DFT results

* triclinic Ni16RhIrTa4 [P-1]: DFT (PBEsol) S-wave velocity of the polycrystalline material 2.755 km/s, elastic-constant Debye temperature T_D 403.2 K
* Ba4Zn2As2BiSb [Pm]: SevenNet-0 (machine-learned potential) S-wave velocity of the polycrystalline material 1.462 km/s, elastic-constant Debye temperature T_D 146.3 K
* hexagonal Al3CuLiNiZr3 [P-62c]: MACE-MPA-0 (machine-learned potential) S-wave velocity of the polycrystalline material 3.058 km/s, elastic-constant Debye temperature T_D 399.1 K
* tetragonal Ni2PdCoFe4 [I4mm]: r2SCAN meta-GGA S-wave velocity of the polycrystalline material 2.626 km/s, elastic-constant Debye temperature T_D 384.7 K
* RaI4 [P-1]: DFT (PBEsol) S-wave velocity of the polycrystalline material 0.973 km/s, elastic-constant Debye temperature T_D 92.98 K
* tetragonal Ga5Mn2Ti [I4/mmm]: DFT (PBEsol) S-wave velocity of the polycrystalline material 3.228 km/s, elastic-constant Debye temperature T_D 443.7 K
* Ti5V3N2 [I4/mmm]: DFT (PBEsol) S-wave velocity of the polycrystalline material 4.282 km/s, elastic-constant Debye temperature T_D 602.2 K
* monoclinic HgAg2SiS3Se [Cm]: DFT (PBEsol) S-wave velocity of the polycrystalline material 1.707 km/s, elastic-constant Debye temperature T_D 203.1 K
* Hf3Ta3W2C8 [P2/m]: MACE-MPA-0 (machine-learned potential) S-wave velocity of the polycrystalline material 3.825 km/s, elastic-constant Debye temperature T_D 561.4 K
* triclinic ordered CoSbTe0.25S0.75 [P1]: MACE-MPA-0 (machine-learned potential) S-wave velocity of the polycrystalline material 2.844 km/s, elastic-constant Debye temperature T_D 359.9 K
* triclinic ScY5AsS5 [P1]: PET-MAD-S 1.6 (machine-learned potential) S-wave velocity of the polycrystalline material 3.087 km/s, elastic-constant Debye temperature T_D 370.4 K
* trigonal InAl5Sb6 [P31m]: PET-OMAD-S+D3(BJ) (machine-learned potential) S-wave velocity of the polycrystalline material 2.312 km/s, elastic-constant Debye temperature T_D 250.4 K
* orthorhombic SnLi4O4 [Cmcm]: DFT (PBEsol) S-wave velocity of the polycrystalline material 3.372 km/s, elastic-constant Debye temperature T_D 510.4 K
* orthorhombic ZrAg3NaSe2S2 [Cmm2]: BLYP S-wave velocity of the polycrystalline material 1.683 km/s, elastic-constant Debye temperature T_D 181.7 K
* tetragonal MnPdLaGe2 [I-4m2]: DFT (PBEsol) S-wave velocity of the polycrystalline material 2.550 km/s, elastic-constant Debye temperature T_D 319.2 K
* CaNi3PdGa6 [Amm2]: r2SCAN meta-GGA S-wave velocity of the polycrystalline material 2.550 km/s, elastic-constant Debye temperature T_D 343.1 K